Simulation summary

formula; case; functional; remark; quadrupole coupling C_Q of ⁷¹Ga [MHz]
amorphous InGaZnO4; "Ga atom (bonded to 6 O; 3.51 Å from the defect) at an O vacancy holding one H (charge -1; as H on metal; the missing O was bonded to 1 In, 1 Ga and 1 Zn; nearest metals Ga at 1.8 Å, Zn at 2.1 Å, In at 2.6 Å, Zn at 2.7 Å and Zn at 3.3 Å)"; LAK on r2SCAN geometries; "such values missed their lab check; a learned potential made the glass; it may ionize in a larger cell; metals trap two of the electrons, and in HSE06 such forms are almost never as stable as charge +1; includes a lasting rearrangement of the glass"; 17.5